3C-SiC(001)-2×1, otherwise covered with H, reaction SiCl3CH3(g) → SiCl2CH3* + Cl* (dissociative adsorption) at the two atoms of one dimer (bare Si and bare Si), 1.52 nm² cell by r2SCAN+rVV10 (remark: this method missed its lab check on barriers) -> activation barrier (from the adsorbed state) 0.15 eV, transition-state energy (relative to the separated reactants) -0.39 eV, reverse barrier 2.41 eV, overall barrier (largest rise from any state to a later one) 0.15 eV
amorphous In-Zn oxide (In:Zn = 1:2), O atom (bonded to 2 In and 2 Zn; 2.87 Å from the defect) (the lower in shift of 2 such) at an O vacancy holding one H (charge -1; as H on metal; the missing O was bonded to 2 In and 2 Zn; nearest metals Zn at 1.9 Å, In at 2.1 Å, Zn at 2.4 Å, In at 2.5 Å and Zn at 2.9 Å) by r2SCAN (remark: not checked against measurements; a learned potential made the glass; it may ionize in a larger cell; metals trap two of the electrons, and in HSE06 such forms are almost never as stable as charge +1; includes a lasting rearrangement of the glass; without the cell's charged background, about 0.2 eV higher per unit of positive charge; with the core hole its sign may differ) -> initial-state O 1s binding-energy shift (relative to its element's mean in the defect-free film) -0.10 eV, initial-state O 1s binding-energy shift (relative to the same atom without the defect) 0.04 eV
monoclinic hafnia (P21/c), V_Hf–W_Hf, charge -1, spin 1/2, about C1 symmetry, nucleus: O with 3 Hf at 2.05 to 2.15 Å, 2.57 Å from the atom with the most spin by r2SCAN on HSE06 geometries (remark: this charge is never the stable one) -> quadrupole coupling eQVzz/h of ¹⁷O -1.07 MHz, net spin on the atom (in its Voronoi cell) 0.080 electrons
the reaction Ni(Me-amd)2* → Ni(Me-amd)* + Me-amd* on Al/Ni-terminated NiAl(110) precovered with 2.4 Me-amd per nm², 1.64 nm² cell, Me-amd: N,N'-dimethylacetamidinate by RPBE//rev-vdW-DF2 (remark: the barrier may be far too high, as the path may not begin at the reactant's lowest pose; the saddle has no imaginary mode on a rigid slab; it binds differently on the clean surface) -> energy of the transition state less that on the clean surface, both relative to the gas 4.10 eV
otherwise H-covered Si(001)-2×1 with unrebonded SB steps, reaction BH2* + H* → BH* + H2(g) (elimination from an adsorbed fragment; the group's H leaves with the other site's H) at two neighbouring atoms of a step's edge (Si-BH2 and Si-H), 4.73 nm² cell by RPBE//r2SCAN+rVV10 (remark: not checked against measurements; a spin crossing wasn't calculated; other bonds change too; the path's product lies well above the lowest) -> reverse barrier (from the adsorbed products) 0.20 eV
elementary step CH3CH2OH* → CH3CHOH* + H* on the Ir(111) surface precovered by 2.5 Me-amd nm⁻², 1.61 nm² cell, Me-amd: N,N'-dimethylacetamidinate by r2SCAN+rVV10//rev-vdW-DF2 (remark: not checked against measurements) -> reaction energy (each species adsorbed separately) -0.16 eV
Hf solute atom at the [1-10]-axis Σ11 symmetric tilt CSL boundary on the (113) plane of fcc Cu, one solute atom per 0.85 nm² by RPBE (remark: the same calculation in r2SCAN missed its lab check) -> segregation energy from a substitutional site in bulk Cu (negative if bound) (most stable site) -0.32 eV
low-cristobalite SiO2(101) surface with 4.9 F per 100 Å², etch step (*O)3SiF + CF3(g) → (*O)2SiF(CF3) + *O• (CF3• breaking the Si-O back bond, from the Si side), 1.63 nm² cell by HSE06-D3(BJ)//r2SCAN+rVV10 (remark: this method missed its lab check on barriers; a lower path may exist; semilocal DFT tends to lower or remove radicals' barriers) -> activation barrier (from the adsorbed state) 2.74 eV, transition-state energy (relative to the separated reactants) 2.61 eV, reverse barrier 0.27 eV, overall barrier (largest rise from any state to a later one) 2.74 eV
gaseous MoF2Cl4, name: tetrachlorodifluoromolybdenum by binary-encounter-Bethe (BEB) theory on G0W0 levels//ωB97X-D3(BJ) (remark: not checked against measurements) -> peak total electron-impact ionization cross section 20.0 Å², electron energy at the peak of the ionization cross section 78 eV
(0001) surface of β-Si3N4 bearing 6.0 NH2 and 6.0 NH per square nanometer, band of the Mo-N stretch of N bonded to two C and Mo (mixed with the skeletal bend at C bonded to three C and N; the lower in wavenumber of 2 such; one mode per cell) at the reacting site after the step N-H* + Mo(NtBu)2(NMe2)2 → N-Mo(NtBu)2(NMe2)* + HNMe2, 1.5 nm² cell by PBEsol (remark: not checked against measurements; the product may have lower forms; less sure, as it couples to atoms that were held) -> infrared intensity (per cell, field normal to the surface) 0.8 km/mol
a stack of MoSe2, WSe2 and MoSe2 (bottom to top) in AbA BcB AbA stacking, sites lettered from the bottom, anions in capitals, strained to a common lattice by optB86b-vdW (remark: not checked against measurements; sensitive to the choice of valence shells) -> interlayer binding energy (per interface) 24.74 meV/Å²
gas-phase silylation Ni(tmeda)Cl2 + SiHCl3 → Ni(SiCl3)(tmeda)Cl + HCl, tmeda: tetramethylethylenediamine by r2SCAN-D4//ωB97X-D3(BJ) (ωB97X-V for some structures) (remark: not checked against measurements) -> activation enthalpy at 298 K (from separated reactants, triplet path) 99.2 kJ/mol
cristobalite-like germanium diselenide (I-42d), Ta_i center, in the growth that favours it most, with chemical potentials relative to the elements of -1.97 eV for Ta by r2SCAN+rVV10 with HSE06 band edges (remark: a lower state may be missing; the defect may not keep this charge in a larger cell; not checked against measurements) -> formation energy with Fermi level at valence band top (charge -4) 11.36 eV
A-lanthana, Zr_La–N_O, charge -2, at a 6-fold site of O, Cs symmetry, local vibrational mode: the only one, mainly a stretch of Zr-N by r2SCAN -> share of the mode's kinetic energy (on an O 2.93 Å from the defect's N) 0.33, share of the mode's kinetic energy (on an O 2.94 Å from the defect's N) 0.26, share of the mode's kinetic energy (on the defect's N) 0.26, angle of the motion from the c axis (for the defect's N) 34 degrees
amorphous In-Ga-Zn oxide (In:Ga:Zn = 10:1:1), Ga atom (neighbours O at 1.85, 1.89 and 1.92 Å; H at 1.56 Å; nearest metal In at 3.05 Å; 1.56 Å from the defect) at an O vacancy holding one H (charge 0; as H on metal; the missing O was bonded to 2 In and 1 Ga; nearest metals In at 2.1 Å, Ga at 2.2 Å, In at 2.4 Å, Zn at 3.8 Å and In at 3.9 Å) by HSE06 on r2SCAN geometries (remark: a learned potential made the glass; it may ionize in a larger cell; this form is never the stable one in HSE06) -> net s spin on the atom (in its PAW sphere) 0.005 electrons, net p spin on the atom (in its PAW sphere) 0.007 electrons, net d spin on the atom (in its PAW sphere) 0.003 electrons
reaction Ru(CO)4* → Ru(CO)3* + CO* on Ru/Si-terminated CsCl-type RuSi(110) precovered with 5.1 Cl per nm², 0.97 nm² cell by harmonic transition-state theory on rev-vdW-DF2 (remark: this method missed its lab check on clean surfaces' barriers; the barrier may be too high, as the path starts above the reactants' lowest state; the saddle has no imaginary mode on a rigid slab; the layer rearranges into a higher form than its reference, and a lower one may exist; may be too fast, as any rise to the separated fragments isn't counted) -> log10 of the reaction probability per collision from the gas (300 °C, if the layer doesn't block it) 0.0
PtSi (platinum silicide) (Pnma), free-standing [001] NW (diameter 0.95 nm), 28 atoms per repeat, as Pt14Si14 by r2SCAN (remark: not checked against measurements; partly reconstructed from the ideal cut) -> excess energy over the bulk crystal (0 K) 0.684 eV/atom, excess energy per nominal surface area (0 K) 1.72 J/m²
elementary step SiH4* → SiH3* + H* on O-covered Ru(10-15) with 8.9 preadsorbed O atoms per nm², 1.35 nm² cell by harmonic transition-state theory on optB88-vdW//rev-vdW-DF2 (remark: the same calculation in rev-vdW-DF2 missed its lab check on clean surfaces' barriers; the layer rearranges into a higher form than its reference, and a lower one may exist; the search may have missed a lower arrangement of the layer; the saddle is mainly another motion than the bond's breaking) -> log10 of the backward rate constant in s⁻¹ (300 °C, per site at unit coverages) 5.9, log10 of the reaction probability per collision from the gas (300 °C, if the layer doesn't block it) 0.0
gaseous TaCl3(OiPr)2, name: trichlorodiisopropoxotantalum by ωB97M-V//ωB97X-D3(BJ) -> Ta 5d share of the extra electron's orbital in the relaxed anion 70 %, Cl 3p share of the extra electron's orbital in the relaxed anion 20 %, share of the extra electron's orbital in the relaxed anion that lies outside the free atoms' occupied shells 8 %, root-mean-square radius of the extra electron's orbital in the relaxed anion 1.7 Å
(110)-oriented SrTiO3/SrZrO3 perovskite superlattice, 3 and 1 cation planes in turn, stress-free, space group P21, pseudocubic axes a ≤ b, single domain at 0 K and fixed strain by PBEsol (remark: the same calculation in r2SCAN+rVV10 missed its lab check; the cell is polar, so this may be a frozen ferroelectric's response; omits the quantum motion that keeps real SrTiO3 non-polar) -> mean static permittivity 97.0, static permittivity normal to the layers 98.0, static permittivity along a 141, static permittivity along b 111, static permittivity along c 39.1
ordered In0.5Ga0.5As, In recoil, CuAu-ordered zinc blende structure, bonded to 4 As, 144-atom cell at 0 K, kicked about 3° off [111], 2° from pointing at a bonded neighbour, on a line that passes 0.1 Å from the As atom 2.6 Å ahead, one trajectory after a recoil of 10.9 eV by HSE06 on r2SCAN geometries (remark: not checked against measurements) -> potential energy over the perfect crystal's (at the trajectory's highest frame) 9.10 eV
a-InZnO (In:Zn = 1:1), O atom (of a hydroxyl; neighbours Zn at 2.03 Å (which has 4 O), In at 2.22 Å (6 O), In at 2.41 Å (5 O); H at 0.980 Å; 0.98 Å from the defect) at interstitial H (charge +1; as a hydroxyl; nearest metals In at 2.4 Å, Zn at 2.4 Å, In at 2.7 Å, Zn at 2.7 Å and In at 2.7 Å), 1 eV broadening, energy scale calibrated to ZnO's measured peak by r2SCAN with half a core hole (remark: such values missed their lab check; a learned potential made the glass) -> onset of the O K-edge absorption (where the cross-section reaches 0.25 Mb) 533.35 eV, centroid of the O K-edge absorption (over 528 to 548 eV) 539.83 eV, peak energy of the O K-edge absorption (1st of 2 peaks) 535.6 eV, peak energy of the O K-edge absorption (2nd of 2 peaks) 540.1 eV
ordered In0.25Al0.75As (P-43m), Zn_i center, an ordered alloy by r2SCAN with HSE06 band edges (remark: a lower state may be missing; such peaks were too low in GaN) -> emission peak if radiative (hole capture at charge 0) 0.99 eV
clean β-Ga2O3(010) slab, surface O atom (bonded to 2 Ga, and to Al of the adsorbate; 0.4 Å above the adsorbate-free surface's top heavy atom) beside reacted AlCl3 (split into AlCl2 (on Ga and O) and Cl (on Ga)), coverage 0.73 per nm² by r2SCAN+rVV10 (remark: the surface is metastable, as it has a lower form; other products may be lower) -> shortest bond length O-Ga 1.88 Å, longest bond length O-Ga 1.92 Å, bond length O-Al (to the adsorbate) 1.80 Å